crystal, symmetry, system, theory, complex binding energy for O_i^{0} + O_i^{0} → (O_i-O_i)^{0} (positive = bound) [eV], complex binding energy for O_i^{-2} + O_i^{0} → (O_i-O_i)^{-2} (positive = bound) [eV]
orthorhombic HfO2, Pca21, complex of the O self-interstitial and the O self-interstitial, HSE06, 0.17, 0.33